{"compound": "densified amorphous SiO2 network", "system": "one HF molecule, at one supercell's bottleneck, ringed by 10 Si and 10 O atoms and centred 2.1 Å from the nearest atom of the empty host, with a closest H–O contact of 1.61 Å", "method": "transition-state theory on r2SCAN+rVV10", "remark": "not checked against measurements; the glass is a bond-switching model; uncertain by an order of magnitude or more; a real film may be far more permeable", "log₁₀[P/(mol m⁻¹ s⁻¹ Pa⁻¹)] (that cell, dilute gas, 200 °C)": -18.4, "log₁₀[P/(mol m⁻¹ s⁻¹ Pa⁻¹)] (that cell, dilute gas, 400 °C)": -17.4, "log₁₀[P/(mol m⁻¹ s⁻¹ Pa⁻¹)] (that cell, dilute gas, 900 °C)": -16.4}